Calculated properties

| Formula | Symmetry | Case | Functional | Remark | Result |
|---|---|---|---|---|---|
| Sc2HfIr2 | P-3m1 | - | rev-vdW-DF2 | - | near-Fermi-level density of states (DOS, window half-width ≈ 0.2 eV) 0.586 states/eV per atom |
| B20 PtAl | - | +1.2% uniaxial strain along [111] | DFT-LDA | - | near-Fermi-level density of states (DOS, window half-width ≈ 0.2 eV) 0.210 states/eV per atom |
| Cu3O | P-31m | - | r2SCAN meta-GGA | - | near-Fermi-level density of states (DOS, window half-width ≈ 0.2 eV) 0.208 states/eV per atom |
| HfVAl2 | I4/mmm | - | MS2 | - | near-Fermi-level density of states (DOS, window half-width ≈ 0.2 eV) 0.555 states/eV per atom; average Fermi velocity 4.234 10⁵ m/s |
| PdPtAuCu2 | Cm | at 2.5 GPa | r2SCAN meta-GGA | - | near-Fermi-level density of states (DOS, window half-width ≈ 0.2 eV) 0.388 states/eV per atom |
| In2AsN | P4/mmm | at 8 GPa | TASK | - | near-Fermi-level density of states (DOS, window half-width ≈ 0.2 eV) 0.318 states/eV per atom; average Fermi velocity 5.367 10⁵ m/s |
| Hf4RhAu | P4/mmm | - | r2SCAN meta-GGA | - | near-Fermi-level density of states (DOS, window half-width ≈ 0.2 eV) 0.520 states/eV per atom; directionally averaged bare plasma frequency 3.918 eV; basal-plane Drude plasma energy ħω_p 4.434 eV; Drude plasma energy ħω_p along the c axis 2.591 eV; directionally averaged resistivity–mean free path product 16.04 10⁻¹⁶ Ω m²; ρλ figure of merit for basal-plane transport 12.50 10⁻¹⁶ Ω m² |
| BaAu2Sn2 | I4/mmm | - | DFT (PBEsol) | - | near-Fermi-level density of states (DOS, window half-width ≈ 0.2 eV) 0.450 states/eV per atom; Voigt–Reuss–Hill shear modulus 23.00 GPa; polycrystalline Young's modulus (Hill) 62.05 GPa; single-crystal elastic constant C11 95.27 GPa; single-crystal elastic constant C12 45.67 GPa; single-crystal elastic constant C13 61.68 GPa |
| Ta2CN | P3m1 | - | optPBE-vdW | - | near-Fermi-level density of states (DOS, window half-width ≈ 0.2 eV) 0.609 states/eV per atom; average Fermi velocity 3.351 10⁵ m/s |
| NbNi2Cu | P4/mmm | on the lattice of NbIr2Cu | DFT (PBEsol) | - | near-Fermi-level density of states (DOS, window half-width ≈ 0.2 eV) 1.688 states/eV per atom; average Fermi velocity 1.516 10⁵ m/s; spin polarisation in the vicinity of the Fermi level 42.17 %; maximum local spin moment 0.475 μB |
| Mn3N | P6322 | - | OFR2 | not the ground state | near-Fermi-level density of states (DOS, window half-width ≈ 0.2 eV) 1.087 states/eV per atom; spin polarisation in the vicinity of the Fermi level 22.56 %; maximum local spin moment 1.357 μB |
| LaNiSn | P4/nmm | - | HSE06 hybrid DFT | - | near-Fermi-level density of states (DOS, window half-width ≈ 0.2 eV) 0.473 states/eV per atom |
| SbBPAs | Pmm2 | - | MS-PBEl | - | near-Fermi-level density of states (DOS, window half-width ≈ 0.2 eV) 0.180 states/eV per atom; average Fermi velocity 8.642 10⁵ m/s |
| BaZnGa | Imm2 | on the lattice of SrZnGa | r²SCAN+D3(BJ)+SOC | - | near-Fermi-level density of states (DOS, window half-width ≈ 0.2 eV) 0.582 states/eV per atom |
| LaNiGa5 | P4/mmm | - | r2SCAN meta-GGA | - | near-Fermi-level density of states (DOS, window half-width ≈ 0.2 eV) 0.391 states/eV per atom |
| epsilon-Ag3Sn | Pmmn | - | DFT (PBEsol) | - | near-Fermi-level density of states (DOS, window half-width ≈ 0.2 eV) 0.277 states/eV per atom |